formula & symmetry & system & theory & result \\
\hline
diamond cubic Si & Fd-3m & In on Si's site next to interstitial O, charge 0, spin 1/2, about Cs symmetry, nucleus: Si with 4 Si at 2.35 to 2.36 Å, 5.82 Å from the atom with the most spin & r2SCAN on HSE06 geometries & local spin population from Voronoi analysis 0.043 electrons \\
4-methylamino-3-penten-2-one adsorbed on α-cristobalite SiO2(101) with 4.9 single silanols per nm² & - & coverage 0.61 per nm², intact & r2SCAN+rVV10 & deformation energy of the surface 0.37 eV; deformation energy of the adsorbate 0.07 eV; interaction energy of the strained adsorbate and surface in the distortion/interaction analysis -1.69 eV; Ec^nl contribution to E_ads -0.40 eV \\